Simulation summary

bare α-Al2O3(0001), surface Al atom (bonded to 3 O, and to Cl of the adsorbate; 0.7 Å above the adsorbate-free surface's top heavy atom) beside intact adsorbed WOCl4, coverage 0.73 per nm² by PBEsol ΔSCF on r²SCAN+rVV10 geometries (remark: its lab check passed, but had no case like this; partly dissociated, with a bond stretched by over 18%; at best metastable, as a reacted form is lower; a bond of the surface opens) → core-level Al 2p3/2 binding-energy shift (relative to the substrate's own line) 0.66 eV